## hydroxylated α-Al₂O₃(0001) slab carrying 15.3 bridging OH groups per square nanometer of surface, Cl atom (in Cl5Mo; bonded to Mo; accepting an H bond from O; one of 5 alike) of reacted MoCl5 (turned into Cl5HMoO (with OH from the slab, with no bond to the surface)), surface concentration Γ = 0.73 nm⁻²
PBEsol ΔSCF on r2SCAN+rVV10 geometries results
remark: its lab check passed, but had no case like this; other products may be lower
EB(Cl 2p3/2) (adsorbate-free surface E_vac = 0, calibrated to one experimental line): 202.57 eV

## SiO₂(101) (α-cristobalite, single SiOH: 4.9 nm⁻²), Cl atom (in ClOV; bonded to V) of the adsorbed product of the step O-VOCl2* + H → O-VOCl* + HCl (earlier: VOCl3 binds at O-H and loses Cl as HCl), surface concentration Γ = 0.61 nm⁻²
r2SCAN ΔSCF on r2SCAN+rVV10 geometries results
remark: its lab check passed, but had no case like this; the product may have lower forms
EB(Cl 2p3/2) (adsorbate-free surface E_vac = 0, calibrated to one experimental line): 204.45 eV

## pristine Cu(100), Cl atom (bonded to B, and to 2 Cu of the surface) of intact adsorbed BCl3, surface concentration Γ = 0.99 nm⁻²
PBEsol ΔSCF on r2SCAN+rVV10 geometries results
remark: its lab check passed, but had no case like this
EB(Cl 2p3/2) (EF = 0, calibrated to one experimental line): 199.51 eV

## hydroxylated monoclinic ZrO2(-111), with 4.5 bridging OH per nm², Cl atom (bonded to Zr of the surface; one of 2 alike) of reacted PCl3 (split into ClP (on O) and 2 × Cl (on Zr)), coverage 0.75 per nm²
PBEsol ΔSCF on r2SCAN+rVV10 geometries results
remark: its lab check passed, but had no case like this; other products may be lower
EB(Cl 2p3/2) (adsorbate-free surface E_vac = 0, calibrated to one experimental line): 202.21 eV